DFT results

orthorhombic Au1 In3 Na1 Pb1 in No. 63, compare: mixture by DFT-LDA → V_0 (LDA) 24.18 Å³/atom, LDA formation energy -0.203 eV/atom
hexagonal C6 Ge4 Hf12 Mg1 Pb1 in No. 174 by r2SCAN meta-GGA → density 11.49 g/cm^3, formation energy with respect to competing phases 78 meV per atom, cohesive energy (E_coh) 6.73 eV/atom, D(E_F) 0.39 per eV per atom